{"compound": "amorphous InGaZnO4", "system": "Zn atom (bonded to 4 O; 3.03 Å from the defect) at an O vacancy holding two H (charge +2; as one H on metal and a hydroxyl; the missing O was bonded to 3 In and 1 Zn; nearest metals In at 2.0 Å, In at 2.3 Å, In at 2.4 Å, Zn at 2.4 Å and Zn at 3.0 Å)", "method": "HSE06 on r2SCAN geometries", "remark": "such values missed their lab check; a learned potential made the glass", "quadrupole coupling C_Q of ⁶⁷Zn [MHz]": -15.8}
{"compound": "amorphous indium zinc oxide with an atomic In:Zn ratio of 1:3", "system": "Zn atom (bonded to 4 O; 3.31 Å from the defect) at interstitial H (charge -1; as H on metal; nearest metals Zn at 1.7 Å, Zn at 1.7 Å, Zn at 2.9 Å, In at 2.9 Å and Zn at 3.1 Å)", "method": "r2SCAN", "remark": "such values missed their lab check; a learned potential made the glass; usually not the lowest form at this charge", "quadrupole coupling C_Q of ⁶⁷Zn [MHz]": 18.8, "field-gradient asymmetry η": 0.77}
{"compound": "amorphous InGaZnO_x (In/Ga/Zn molar ratio 4/2/3)", "system": "Zn atom (bonded to 4 O at 1.93 to 2.00 Å), defect-free quenched configuration #6", "method": "r2SCAN with semicore states", "remark": "such values missed their lab check; a learned potential made the glass", "quadrupole coupling C_Q of ⁶⁷Zn [MHz]": 14.2}
{"compound": "amorphous InGaZnO_x (In/Ga/Zn molar ratio 5/1/3)", "system": "Zn atom (bonded to 4 O; 3.58 Å from the defect) at an O vacancy holding one H (charge -1; as H on metal; the missing O was bonded to 2 In, 1 Ga and 1 Zn; nearest metals Ga at 2.0 Å, In at 2.2 Å, In at 2.2 Å, Zn at 2.3 Å and In at 3.4 Å)", "method": "r2SCAN", "remark": "such values missed their lab check; a learned potential made the glass; it may ionize in a larger cell; metals trap two of the electrons, and in HSE06 such forms are almost never as stable as charge +1", "quadrupole coupling C_Q of ⁶⁷Zn [MHz]": 28.7, "field-gradient asymmetry η": 0.29}
{"compound": "amorphous InGaZnO_x (In/Ga/Zn molar ratio 1/1/2)", "system": "Zn atom (bonded to 4 O at 1.91 to 2.10 Å), defect-free quenched configuration #1", "method": "HSE06 on r2SCAN geometries", "remark": "such values missed their lab check; a learned potential made the glass", "quadrupole coupling C_Q of ⁶⁷Zn [MHz]": 24.2}
{"compound": "amorphous InGaZnO_x (In/Ga/Zn molar ratio 4/1/1)", "system": "Zn atom (bonded to 4 O at 1.92 to 2.09 Å), defect-free quenched configuration #3", "method": "HSE06 on r2SCAN geometries", "remark": "such values missed their lab check; a learned potential made the glass", "quadrupole coupling C_Q of ⁶⁷Zn [MHz]": 23.8}
{"compound": "amorphous In-Ga-Zn oxide (In:Ga:Zn = 1:3:6)", "system": "Zn atom (bonded to 4 O at 1.88 to 2.04 Å), defect-free, quenched sample 3", "method": "r2SCAN with semicore states", "remark": "such values missed their lab check; a learned potential made the glass; the sign means little, as η is near 1", "quadrupole coupling C_Q of ⁶⁷Zn [MHz]": -22.0}
{"compound": "amorphous gallium zinc oxide with an atomic Ga:Zn ratio of 1:1", "system": "Zn atom (bonded to 3 O; to 4 O without the defect; 2.94 Å from the defect) at an O vacancy holding two H (charge +2; as one H on metal and a hydroxyl; the missing O was bonded to 2 Ga and 2 Zn; nearest metals Ga at 1.8 Å, Zn at 2.6 Å, Zn at 2.9 Å, Ga at 3.0 Å and Zn at 3.1 Å)", "method": "LAK on r2SCAN geometries", "remark": "such values missed their lab check; a learned potential made the glass", "quadrupole coupling C_Q of ⁶⁷Zn [MHz]": 47.3}
{"compound": "amorphous gallium zinc oxide with an atomic Ga:Zn ratio of 1:5", "system": "Zn atom (bonded to 4 O at 1.87 to 2.04 Å), defect-free quenched configuration #2", "method": "HSE06 on r2SCAN geometries", "remark": "such values missed their lab check; a learned potential made the glass", "quadrupole coupling C_Q of ⁶⁷Zn [MHz]": -19.5}
{"compound": "amorphous InGaZnO_x (In/Ga/Zn molar ratio 2/1/1)", "system": "Zn atom (bonded to 4 O at 1.88 to 2.24 Å), defect-free quenched configuration #6", "method": "r2SCAN with semicore states", "remark": "such values missed their lab check; a learned potential made the glass", "quadrupole coupling C_Q of ⁶⁷Zn [MHz]": 36.6}
{"compound": "amorphous indium zinc oxide with an atomic In:Zn ratio of 1:5", "system": "Zn atom (bonded to 5 O; to 4 O without the defect; 2.44 Å from the defect) at interstitial H (charge +1; as a hydroxyl; nearest metals Zn at 2.4 Å, Zn at 2.4 Å, Zn at 2.4 Å, Zn at 2.5 Å and Zn at 2.5 Å)", "method": "HSE06 on r2SCAN geometries", "remark": "such values missed their lab check; a learned potential made the glass", "quadrupole coupling C_Q of ⁶⁷Zn [MHz]": 20.4}
{"compound": "amorphous In-Ga-Zn oxide (In:Ga:Zn = 3:1:2)", "system": "Zn atom (bonded to 4 O; 2.61 Å from the defect) at an O vacancy holding two H (charge +2; as one H on metal and a hydroxyl; the missing O was bonded to 2 In and 1 Ga; nearest metals Ga at 1.8 Å, In at 2.2 Å, In at 2.4 Å, Ga at 3.4 Å and Zn at 3.5 Å)", "method": "HSE06 on r2SCAN geometries", "remark": "such values missed their lab check; a learned potential made the glass", "quadrupole coupling C_Q of ⁶⁷Zn [MHz]": 21.0}
{"compound": "amorphous In-Ga-Zn oxide (In:Ga:Zn = 5:1:6)", "system": "Zn atom (bonded to 4 O; 3.86 Å from the defect) at interstitial H (charge -1; as H on metal; nearest metals Zn at 1.7 Å, Zn at 1.7 Å, Zn at 1.8 Å, In at 2.9 Å and Zn at 3.3 Å)", "method": "r2SCAN", "remark": "such values missed their lab check; a learned potential made the glass; usually not the lowest form at this charge; includes a lasting rearrangement of the glass", "quadrupole coupling C_Q of ⁶⁷Zn [MHz]": 27.9, "field-gradient asymmetry η": 0.65}
{"compound": "amorphous indium zinc oxide with an atomic In:Zn ratio of 1:1", "system": "Zn atom (bonded to 4 O; 3.85 Å from the defect) at interstitial H (charge +1; as a hydroxyl; nearest metals In at 2.5 Å, In at 2.7 Å, In at 2.7 Å, Zn at 2.8 Å and Zn at 2.9 Å)", "method": "r2SCAN", "remark": "such values missed their lab check; a learned potential made the glass; includes a lasting rearrangement of the glass", "quadrupole coupling C_Q of ⁶⁷Zn [MHz]": 11.5, "field-gradient asymmetry η": 0.56}
{"compound": "amorphous InGaZnO_x (In/Ga/Zn molar ratio 1/1/4)", "system": "Zn atom (bonded to 5 O; to 4 O without the defect; 2.63 Å from the defect) at interstitial H (charge +1; as a hydroxyl; nearest metals Ga at 2.5 Å, Zn at 2.5 Å, Zn at 2.5 Å, Zn at 2.6 Å and Zn at 2.9 Å)", "method": "LAK on r2SCAN geometries", "remark": "such values missed their lab check; a learned potential made the glass", "quadrupole coupling C_Q of ⁶⁷Zn [MHz]": 19.0}
{"compound": "amorphous In-Ga-Zn oxide (In:Ga:Zn = 2:2:1)", "system": "Zn atom (bonded to 5 O at 1.99 to 2.43 Å), defect-free, quenched sample 6", "method": "r2SCAN with semicore states", "remark": "such values missed their lab check; a learned potential made the glass", "quadrupole coupling C_Q of ⁶⁷Zn [MHz]": -21.5}
{"compound": "amorphous gallium zinc oxide with an atomic Ga:Zn ratio of 5:1", "system": "Zn atom (bonded to 3 O; to 4 O without the defect; 3.18 Å from the defect) at interstitial H (charge -1; as a hydroxyl; nearest metals Ga at 2.5 Å, Ga at 2.6 Å, Ga at 2.6 Å, Ga at 2.7 Å and Ga at 2.8 Å)", "method": "LAK on r2SCAN geometries", "remark": "such values missed their lab check; a learned potential made the glass; metals trap two of the electrons, and in HSE06 such forms are almost never as stable as charge +1", "quadrupole coupling C_Q of ⁶⁷Zn [MHz]": 45.9}
{"compound": "amorphous InGaZnO_x (In/Ga/Zn molar ratio 2/1/2)", "system": "Zn atom (bonded to 5 O; 3.66 Å from the defect) at an O vacancy holding two H (charge 0; as two H on metals; the missing O was bonded to 2 In, 1 Ga and 1 Zn; nearest metals Zn at 1.9 Å, In at 2.2 Å, Ga at 2.3 Å, In at 2.6 Å and Zn at 3.1 Å)", "method": "LAK on r2SCAN geometries", "remark": "such values missed their lab check; a learned potential made the glass; includes a lasting rearrangement of the glass", "quadrupole coupling C_Q of ⁶⁷Zn [MHz]": 20.9}
{"compound": "amorphous gallium zinc oxide with an atomic Ga:Zn ratio of 1:2", "system": "Zn atom (bonded to 4 O; 2.49 Å from the defect) at interstitial H (charge +1; as a hydroxyl; nearest metals Zn at 2.5 Å, Zn at 2.5 Å, Zn at 2.7 Å, Zn at 2.9 Å and Zn at 3.2 Å)", "method": "LAK on r2SCAN geometries", "remark": "such values missed their lab check; a learned potential made the glass; includes a lasting rearrangement of the glass", "quadrupole coupling C_Q of ⁶⁷Zn [MHz]": -30.9}
{"compound": "amorphous InGaZnO_x (In/Ga/Zn molar ratio 1/3/2)", "system": "Zn atom (bonded to 4 O and 1 H; to 5 O without the defect; 1.85 Å from the defect) at an O vacancy holding one H (charge -1; as H on metal; the missing O was bonded to 1 Ga and 3 Zn; nearest metals Ga at 1.6 Å, Zn at 1.6 Å, Ga at 2.0 Å, Ga at 3.2 Å and Ga at 3.3 Å)", "method": "HSE06 on r2SCAN geometries", "remark": "such values missed their lab check; a learned potential made the glass; it may ionize in a larger cell; metals trap two of the electrons, and in HSE06 such forms are almost never as stable as charge +1", "quadrupole coupling C_Q of ⁶⁷Zn [MHz]": -27.9}